Calculated properties

| Crystal | Space group | Functional | Remark | Result |
|---|---|---|---|---|
| BaCuScTeSe2 | Cmcm | HSE06+SOC | - | ni at 600 K 4.3e+15 cm⁻³; ni at 900 K 1.8e+17 cm⁻³ |
| BaMgGe | P4/nmm | HSE06+SOC | - | ni at 300 K 1.3e+20 cm⁻³; ni at 600 K 1.5e+20 cm⁻³; ni at 900 K 1.7e+20 cm⁻³ |
| ScTaCo2Sb2 | Pmn21 | r2SCAN+SOC | The undoped crystal's own electrons and holes change the coefficient by 10 μV/K or more up to 10¹⁹ per cm³ at 900 K, and the second set's often at heavier doping and lower temperature too. Those values hang on the gap, and on giving electrons and holes the same relaxation time. HSE06 gives these bands a gap of 1.21 eV | ni at 600 K 2.7e+16 cm⁻³; ni at 900 K 1.3e+18 cm⁻³ |
| Ca3Al2As4 | C2/c | HSE06+SOC | - | ni at 900 K 1.7e+15 cm⁻³ |
| ordered Ga0.875Al0.125Sb | F-43m | r2SCAN+SOC | The undoped crystal's own electrons and holes change the coefficient by 10 μV/K or more up to 10¹⁸ per cm³ at 600 K and up to 10¹⁹ at 900 K, and the second set's often at heavier doping and lower temperature too. Those values, of which some even have their sign reversed, hang on the gap, and on giving electrons and holes the same relaxation time. r2SCAN usually makes a gap too narrow. HSE06 gives these bands a gap of 0.76 eV | ni at 300 K 8.9e+14 cm⁻³; ni at 600 K 1.8e+17 cm⁻³; ni at 900 K 1.8e+18 cm⁻³ |
| IrBiP | P21/c | HSE06+SOC | - | ni at 300 K 5.2e+15 cm⁻³; ni at 600 K 1e+18 cm⁻³; ni at 900 K 8.5e+18 cm⁻³ |
| PrAsS | Pnma | r2SCAN+SOC | The undoped crystal's own electrons and holes change the coefficient by 10 μV/K or more up to 10¹⁸ per cm³ at 300 K, up to 10¹⁹ at 600 K and up to 10²⁰ at 900 K, and the second set's often at heavier doping and lower temperature too. Those values, of which some even have their sign reversed, hang on the gap, and on giving electrons and holes the same relaxation time. r2SCAN usually makes a gap too narrow. In the DFT code and without spin-orbit coupling, HSE06 gives these bands a gap of 0.05 eV | ni at 300 K 1e+18 cm⁻³; ni at 600 K 7.8e+18 cm⁻³; ni at 900 K 2.2e+19 cm⁻³ |
| PtSnSe4 | P2/m | HSE06+SOC | - | ni at 600 K 2.7e+16 cm⁻³; ni at 900 K 8.5e+17 cm⁻³ |
| FeRuP4 | P2/m | HSE06+SOC | - | ni at 600 K 1.9e+15 cm⁻³; ni at 900 K 1.6e+17 cm⁻³ |
| Rh2MoO6 | P42/mnm | r2SCAN+SOC | The undoped crystal's own electrons and holes change the coefficient by 10 μV/K or more up to 10²¹ per cm³ at 300 K, up to 10²¹ at 600 K and up to 10²¹ at 900 K, and the second set's often at heavier doping and lower temperature too. Those values, of which some even have their sign reversed, hang on the overlap, and on giving electrons and holes the same relaxation time. r2SCAN can close a real gap. HSE06 gives these bands a gap of 0.63 eV | ni at 300 K 7.9e+20 cm⁻³; ni at 600 K 1.2e+21 cm⁻³; ni at 900 K 1.7e+21 cm⁻³ |
| MgGaAlTe4 | I-4 | HSE06+SOC | - | ni at 900 K 4.1e+14 cm⁻³ |
| Ba2Cu3P4 | Ibam | HSE06+SOC | - | ni at 300 K 1.4e+21 cm⁻³; ni at 600 K 1.4e+21 cm⁻³; ni at 900 K 1.5e+21 cm⁻³ |
| β1-Cu3Al | Fm-3m | r2SCAN+SOC | The undoped crystal's own electrons and holes change the coefficient by 10 μV/K or more up to 10²¹ per cm³ at 300 K, up to 10²¹ at 600 K and up to 10²¹ at 900 K, and the second set's often at heavier doping and lower temperature too. Those values hang on the overlap, and on giving electrons and holes the same relaxation time. r2SCAN can close a real gap | ni at 300 K 1.8e+22 cm⁻³; ni at 600 K 1.8e+22 cm⁻³; ni at 900 K 1.8e+22 cm⁻³ |
| AgBSe2 | C2/c | r2SCAN+SOC | - | ni at 900 K 3.4e+16 cm⁻³ |
| YAsOSe2 | P4/nmm | r2SCAN+SOC | The undoped crystal's own electrons and holes change the coefficient by 10 μV/K or more up to 10¹⁸ per cm³ at 300 K, up to 10¹⁹ at 600 K and up to 10²⁰ at 900 K, and the second set's often at heavier doping and lower temperature too. Those values, of which some even have their sign reversed, hang on the gap, and on giving electrons and holes the same relaxation time. r2SCAN usually makes a gap too narrow | ni at 300 K 1.3e+18 cm⁻³; ni at 600 K 1.4e+19 cm⁻³; ni at 900 K 4.4e+19 cm⁻³ |
| In2TeSe2 | C2/m | HSE06+SOC | - | ni at 600 K 6.8e+15 cm⁻³; ni at 900 K 3.1e+17 cm⁻³ |